Calculated properties

| Formula | Case | Functional | Remark | Result |
|---|---|---|---|---|
| fluorine interstitial defect at the interface of SiO2 with silicon (110), graded model | 1.59×10¹⁴ atoms/cm² | r2SCAN meta-GGA | another sort of site lies lower; a nearly equal site gives another shift; an idealized interface; this method failed its lab check | dopant segregation energy (interface minus Si bulk) -1.70 eV; dopant-induced potential step at the SiO2/Si interface (positive when SiO2 bands rise relative to Si) 0.23 eV |
| Ga substituting for Ge or Si at the C49-TiSi2(010)/Si0.5Ge0.5(001) interface | 1.62×10¹⁴ atoms/cm² | HSE06 hybrid DFT | a nearly equal site gives another shift; an idealized interface; the same calculation in r2SCAN failed its lab check | impurity segregation energy (interface minus bulk Si0.5Ge0.5) -0.93 eV; segregation energy E_seg referenced to C49-TiSi2 bulk (negative = favors interface) -0.39 eV; difference in impurity formation energy, bulk C49-TiSi2 minus bulk Si0.5Ge0.5 -0.55 eV; electron Schottky barrier height shift, doped minus undoped 0.27 eV |
| substitutional Te on Ge or Si sites at the Ge/Si0.25Ge0.75(001) interface | 1.59×10¹⁴ atoms/cm² | r2SCAN meta-GGA | the alloy is an ordered stand-in | impurity segregation energy (interface minus bulk Si0.25Ge0.75) -0.03 eV; dopant segregation energy (interface minus Ge bulk) -0.05 eV; partitioning energy (bulk Ge minus bulk Si0.25Ge0.75) 0.02 eV |
| C_Si at the ZrSi2(010)/Si(001) interface | 1.69×10¹⁴ atoms/cm² | HSE06 hybrid DFT | another sort of site lies lower; the contact is strongly strained; a lone dopant may differ; an idealized interface; the same calculation in r2SCAN failed its lab check | dopant segregation energy (interface minus Si bulk) -0.14 eV; impurity segregation energy (interface minus bulk ZrSi2) -1.51 eV; ΔE for impurity transfer (bulk Si → bulk ZrSi2) 1.37 eV |